Within vdW-DF-C09, Zr3Ru3V2Si [P-6, hexagonal] (remark: doubtful: it includes the strain energy of another functional's geometry) is found to have an energy of mixing from ZrRuSi and ZrRuV in the P-62m structure of 26.75 meV/atom.